{"compound": "a-SiO2 slab with 4.1 surface OH per nm²", "system": "reaction [C4H7O2]* + Mo(CO)6 → [C4H7O2]Mo(CO)5* + CO at a full inhibitor layer of butanoic acid (bound by nPrCOOH + OH* → C4H7O2* + H2O; 3.4 per nm²), 1.45 nm² surface unit cell", "method": "rev-vdW-DF2//r2SCAN+rVV10", "remark": "not checked against measurements; an unconfirmed saddle; one patch of a glass that a learned potential made; the slab has a lower form", "ΔETS (vs. separated reactants) [eV]": 0.56, "activation barrier from the adsorbed state [eV]": 1.02}